| Formula | Space group | Functional | Remark | Result |
|---|---|---|---|---|
| Hf1 N4 V1 Zr2 | C2, monoclinic | HSE | doubtful: it includes the strain energy of another functional's geometry | enthalpy of formation -1.71 eV atom⁻¹ |
| Co5 Cu1 | P-6m2, hexagonal | PET-OMat-S (machine-learned potential) | - | elastic modulus C44 65.87 GPa; VRH Poisson's ratio 0.291; longitudinal wave velocity of the polycrystalline aggregate 5.531 km s⁻¹; S-wave velocity of the polycrystalline material 3.005 km s⁻¹; θD^el 449.0 K |